Crystal; Space group; Case; Method; Remark; Defect formation energy [eV]
Hf₆GeAs₂; P31m, no. 157; neutral Ge_As defect, relative to the pure elements, supercell of 27 atoms; SevenNet-0 (machine-learned potential); -; 0.4
V₃W₅ intermetallic; P4/mmm, no. 123; neutral v_W defect (next to 5 V and 9 W), supercell of 32 atoms, under vanadium-rich conditions; r2SCAN+D3(BJ); doubtful: it includes the strain energy of another functional's geometry; 4.4
Cs₅CuBi₂ intermetallic; R3̄m, no. 166; neutral V_Bi defect, relative to the pure elements, supercell of 32 atoms; optB88-vdW; doubtful: it includes the strain energy of another functional's geometry; 3.6
Mg2CdZn2Se5; I-4m2; neutral Cd-on-Zn antisite, 30-atom cell, from the pure elements; MACE-MPA-0 (machine-learned potential); -; 0.2
zirconium gallium nitride Zr₄GaN₃; P6₃/mmc, no. 194; neutral V_Zr defect (3-fold site), relative to the pure elements, supercell of 48 atoms; optB88-vdW; doubtful: it includes the strain energy of another functional's geometry; 3.5
Hf₃SnSSe₇; P3m1, no. 156; neutral Sn_Hf defect (site 3 of 3), relative to the pure elements, supercell of 36 atoms; MACE-MPA-0+D3(BJ) (machine-learned potential); -; 3.4
ordered Ga₀.₃₇₅Al₀.₆₂₅As; Cm, no. 8; neutral V_Al defect (site 2 of 4), relative to the pure elements, supercell of 32 atoms; MACE-MPA-0 (machine-learned potential); -; 3.1
zirconium platinum nickel germanide Zr₂PtNiGe₄; Pm, no. 6; neutral V_Pt defect, relative to the pure elements, supercell of 32 atoms; PBEsol; doubtful: the cell, or its vacuum, may be too small for this result; 1.6
strontium magnesium zinc germanide SrMgZn₂Ge₂; P3̄m1, no. 164; neutral Mg_Ge defect, relative to the pure elements, supercell of 24 atoms; MACE-MPA-0 (machine-learned potential); -; 1.0
K3Au3As2; R-3m; neutral Au-on-As antisite, 32-atom cell, from the pure elements; SevenNet-l3i5 (machine-learned potential); -; 1.1
Ca2MnPd9; P4/mmm; neutral Pd vacancy (site 4 of 4), 24-atom cell, from the pure elements; PET-OMat-S (machine-learned potential); -; 1.1
Zn3SSeTe; Pm; neutral Se vacancy (site 1 of 2), 24-atom cell, from the pure elements; r2SCAN+rVV10+SOC; -; 3.7
cerium aluminum germanide CeAl₂Ge₂; P3̄m1, no. 164; neutral V_Al defect, relative to the pure elements, supercell of 30 atoms; BEEF-vdW; doubtful: it includes the strain energy of another functional's geometry; 0.4
scandium zirconium antimonide Sc₅ZrSb₆; C2/m, no. 12; neutral V_Sc defect (site 2 of 3), relative to the pure elements, supercell of 48 atoms; HSE06; doubtful: it includes the strain energy of another functional's geometry; 2.9
TaPt₂SSe₅; Cm, no. 8; neutral V_Ta defect, relative to the pure elements, supercell of 36 atoms; HSE06+D3(BJ); doubtful: it includes the strain energy of another functional's geometry; 2.7
InAl₂NAs₂; I4̄m2, no. 119; neutral V_N defect, relative to the pure elements, supercell of 30 atoms; r2SCAN; -; 2.6
calcium scandium platinum silicide Ca₂ScPt₄Si₃; C222, no. 21; neutral V_Si defect (5-fold site), relative to the pure elements, supercell of 30 atoms; r2SCAN; doubtful: it includes the strain energy of another functional's geometry; 2.0
Sn2Si5Ge7; P1; neutral Ge vacancy (site 7 of 7), 28-atom cell, from the pure elements; PET-OMat-S (machine-learned potential); -; 1.9
ordered MgS₀.₅Te₀.₅; I4̄2d, no. 122; neutral Te_S defect, relative to the pure elements, supercell of 32 atoms; SG4; -; 1.3
Cd₈SSeTe₆; R3m, no. 160; neutral V_Te defect (site 3 of 6), relative to the pure elements, supercell of 48 atoms; rev-vdW-DF2; doubtful: it includes the strain energy of another functional's geometry; 2.0
barium scandium oxide Ba₄Sc₃O₁₀; I4/mmm, no. 139; neutral V_O defect (site 2 of 4), relative to the pure elements, supercell of 34 atoms; HSE06; doubtful: it includes the strain energy of another functional's geometry; -1.8
La₂Zn₄Ga₃Sn intermetallic; P4̄m2, no. 115; neutral V_Zn defect (site 3 of 3), relative to the pure elements, supercell of 30 atoms; r2SCAN; doubtful; 0.5
iron cobalt silicide FeCoSi; P6̄2m, no. 189; neutral Fe_Co defect, relative to the pure elements, supercell of 27 atoms; AM05; doubtful: it includes the strain energy of another functional's geometry; 0.2
ZrCuAl intermetallic; P6̄m2, no. 187; neutral Bᵢ defect, relative to the pure elements, supercell of 36 atoms; PBEsol; -; 0.1